Computed values

Formula  Space group  System  experiment  Theory  Remark  Result
CaPdAgZn  R3m  -  -  PET-MAD-S 1.6 (machine-learned potential)  without LO-TO splitting  highest phonon wavenumber at q = 0 (without LO–TO splitting) 196 cm^-1
Sr₂GeO₄  P2₁/m  -  -  r²SCANh  -  theoretical minimum direct band gap 5.233 eV
B11 TiAu  P4/nmm  +1.6% uniaxial strain along [001]  -  DFT (PBEsol)  without LO-TO splitting  highest phonon wavenumber at q = 0 (without LO–TO splitting) 287 cm^-1
cubic BaSnO₃  -  -  a = 4.115 Å (cubic perovskite), density = 7.238 g/cm³  HSE06 hybrid DFT  -  lattice constant a 4.121 Å; crystal density 7.211 g/cm3; ⟨dNN⟩ 2.231 Å; mean Sn–neighbor distance (6 nearest neighbors) 2.061 Å
Ge₅Si₃  Cm  -  -  DFT (PBEsol)  -  volume 22 Å^3/atom
Nb8Ag  I4/mmm  -  -  GFN1-xTB (tight binding)  -  frequency of the lowest Γ-point optical mode (negative values denote imaginary frequencies) 58.14 cm^-1
Ga₂AsSb  Cm  under uniaxial strain of +1.5% in the [100] direction  -  DFT (PBEsol)  -  frequency of the lowest Γ-point optical mode (negative values denote imaginary frequencies) 46.29 cm^-1
Tl₂BaSn₂Te₄  C2/m  under uniaxial strain of +3% in the [010] direction  -  r2SCAN meta-GGA  -  frequency of the lowest Γ-point optical mode (negative values denote imaginary frequencies) 15.30 cm^-1
L12 Pt₃In  Pm-3m  under uniaxial strain of +3.6% in the [001] direction  -  r²SCAN+SOC  doubtful  strain energy Es 9.962 meV atom⁻¹
TiMoC  R-3m  -  -  AM05  doubtful: it includes the strain energy of another functional's geometry  E_f -0.5 eV atom⁻¹
CdCuOS  P4/nmm  -0.75% biaxial strain in the (100) plane  -  HSE06 hybrid DFT  -  theoretical band-gap energy 0.0 eV
Mg₂Sc₆C  Fm-3m  -  -  HISS  -  B0 65 GPa
WTiSi2C4  P3m1  -  -  RPA@r²SCAN  -  E_f 0.0 eV atom⁻¹
monoclinic V₆C₅  C2/m  -  -  PET-OMAD-S (machine-learned potential)  -  B0 244 GPa
Ta₆NiPt₃  Amm2  -  -  PET-OMat-S (machine-learned potential)  -  B0 212 GPa
CdY2Ag  P4/mmm  -  -  HSE06 hybrid DFT  -  volume 25 Å^3/atom
Rb₂MgSiSe₄  I-42m  -  -  TASK  -  harmonic mean of the directional hole effective masses 1.643 m0
PbB2SnO6  R-3  -  -  DFT (PBEsol)  -  harmonic mean of the directional hole effective masses 1.836 m0; G_VRH 47.85 GPa; VRH Young's modulus 126.5 GPa; elastic stiffness coefficient c11 245.4 GPa; elastic stiffness coefficient c12 93.98 GPa
FeSn2  P4/mmm  -  FeSn2 (tetragonal, I4/mcm): ordered moment = 1.6 μB (for Fe, neutron diffraction)  HSE06 hybrid DFT  -  density of electronic states g(E) within roughly 0.4 eV on either side of the Fermi level 0.254 states/eV per atom; spin polarization near EF 28.97 %; maximum zone-centre phonon frequency ω_max of the modelled cell 195.9 cm^-1; maximum site-projected spin moment 2.705 μB
RuPt₂AgAl₂  P-4m2  -  -  mBEEF  -  E_f -0.3 eV atom⁻¹
Ba₆NaCd₂In₃  Immm  -  -  r2SCAN meta-GGA  -  lattice constant a 6.042 Å; lattice parameter b 8.609 Å; cell length c 18.16 Å; crystal density 4.979 g/cm3; ⟨dNN⟩ 3.667 Å; shortest Na–neighbor distance in the first coordination shell 3.789 Å
Ca₄N₂ClI  R-3m  -  -  GAM  -  E_f -1.0 eV atom⁻¹
Cd₃SnSeTe₃  R3m  with the lattice vectors of Cd₃ZnSeTe₃  -  DFT (PBEsol)  -  frequency of the lowest Γ-point optical mode (negative values denote imaginary frequencies) -31.74 cm^-1
YZr₂Ni₂  I4/mmm  with the lattice vectors of YTa₂Ni₂  -  r2SCAN meta-GGA  -  theoretical band-gap energy 0.0 eV
SrGaInS₄  P4/nbm  -  -  DFT (PBEsol)  -  static k value 12
Lu₂Y₂GaN₅  R-3m  -  -  PBE0  -  theoretical minimum direct band gap 2.805 eV; G_VRH 83.32 GPa; VRH Young's modulus 217.3 GPa; elastic stiffness coefficient c11 325.3 GPa; elastic stiffness coefficient c12 141.4 GPa; elastic stiffness coefficient c13 89.76 GPa
Ru₂Co₂Ni  P2/m  -3% equibiaxial strain in (001)  -  r2SCAN meta-GGA  -  lattice constant a 4.381 Å; lattice parameter b 2.527 Å; cell length c 10.60 Å; crystal density 10.82 g/cm3; ⟨dNN⟩ 2.485 Å; shortest Co–neighbor distance in the first coordination shell 2.443 Å
Pd₅Sn₇  I4mm  under uniaxial strain of -3% in the [100] direction  -  DFT (PBEsol)  -  density of electronic states g(E) within roughly 0.4 eV on either side of the Fermi level 0.379 states/eV per atom; strain energy Es 6.052 meV atom⁻¹; σ (uniaxial, tension positive) -3.082 GPa
monoclinic AlNbO4  C2/m  -  -  GAM  doubtful: it includes the strain energy of another functional's geometry  E_f -2.4 eV atom⁻¹
Al₅N₂AsSb₂  R3m  -  -  r2SCAN meta-GGA  -  density of electronic states g(E) within roughly 0.2 eV on either side of the Fermi level 0.222 states/eV per atom
KNa₂PO₃S  Cm  (001) in-plane biaxial strain of -1.5%, no out-of-plane cell relaxation  -  DFT (PBEsol)  -  strain energy Es 1.674 meV atom⁻¹; average in-plane normal stress (+ tensile, − compressive) -1.132 GPa
GaAl₃As₃Sb  P3m1  -  -  SCAN  -  theoretical minimum direct band gap 0.452 eV